DFT results

DFT (PBEsol) run on Sc5Cu4Al, (101) film, about 13 Å thick ({510} on the underlying cubic axes), with Au for the outermost Cu finished: electron work function = 3.7 eV
DFT (r2SCAN) run on W3Si5C8 [Pm], neutral C vacancy (site 6 of 8), 64-atom cell finished: DOS within ~0.4 eV of EF = 0.274 states/eV per atom
hybrid DFT (HSE06) run on Ag2HgGeSeTe3 [Cm], (010) surface, 13.3 Å film finished: theoretical energy band gap = 1.2 eV
SCAN+rVV10 run on ordered Rb₀.₅K₀.₅C [Pnma] (remark: doubtful: it includes the strain energy of another functional's geometry) finished: heat of formation = 0.1 eV per atom